Calculations on In substituting for Ge in Co4GeSi3 (R3) (1 in 4) with PBE (remark: doubtful) yield a total spin moment per cell of 0.106 μ_B and a maximum local spin moment of 0.008 μ_B.
Calculations on a sheet of Mo1 Nb1 Se4 (Pmma, orthorhombic) (2-layer stack) with PBE+rVV10L yield a work function of 5.57 eV.
With PET-OMat-S (machine-learned potential), we obtain for a neutral Cr interstitial in CrSiTe3 (R-3) (30-atom cell, from the pure elements) (remark: doubtful: it includes the strain energy of another functional's geometry) an energy of formation of 1.23 eV.
Calculations on a silicon-for-nitrogen substitution in cubic boron nitride (sublattice concentration 1/27) with r2SCAN+D4 (remark: doubtful) yield a total spin moment per cell of 0.999 μ_B.